First-principles data

| compound | symmetry | case | theory | remark | result | measured |
|---|---|---|---|---|---|---|
| TiTaAl₆ | Cmmm | Sc_{Ti} center, 1/4 substitution | PET-MAD-S 1.6 (machine-learned potential) | - | substitution energy 0.39 eV | - |
| InAl₃N₃P | Cm | Nᵢ (q = 0) center, pure-element reservoirs, 24-atom supercell | DFT-PBEsol | - | formation energy 0.98 eV | - |
| SnSi₄C₃Ge₂ | P3m1 | - | DFT (LDA) | - | density of states within about 0.4 eV of the Fermi level 0.137 states/eV per atom | - |
| MgCdZnTe₃ | P6₃mc | (101̄0) facet, 7.7 Å slab | DFT-PBEsol | - | ionization energy 5.36 eV | - |
| ordered InAs₀.₅P₀.₅ | P4̄m2 | Va_{As} (q = 0) center, 32-atom simulation cell | DFT-PBEsol | doubtful | net spin moment of the cell 0.238 μB; largest spin moment on one atom 0.007 μB | - |
| L10 FePt | P4/mmm | (110) surface, 9.5 Å film | WC | doubtful | spin polarisation near the Fermi level -51.52 % | - |
| ordered In₀.₇₅Al₀.₂₅Sb₀.₅As₀.₅ | Pmm2 | - | AM05 | - | energy of mixing from In3AlSb4 and In3AlAs4 in the Pmm2 structure 25.67 meV/atom | - |
| ordered Al₀.₅In₁.₅O₃ | R3 | - | mBJ | doubtful | hole mass (harmonic mean over directions) 3.342 m_e | - |
| LaTaN₂O | Fmmm | (110) facet, 8.4 Å slab | WC | - | ionization energy 4.55 eV | - |
| BN | Fmm2 | - | rev-vdW-DF2 | - | formation energy -1.37 eV/atom | BN (hexagonal, P63/mmc): formation enthalpy = -254.4 kJ/mol (298 K) |
| CoCuAl2 | Pmn21 | (100) surface, 8.3 Å film | PW91 | doubtful: it includes the strain energy of another functional's geometry | surface energy 1.21 J/m2 | - |
| InGaS2 | - | Ge substituting for Ga in a sheet, 11.1% Ge | DFT-HSE06 | doubtful | net spin moment of the cell 1 μB | - |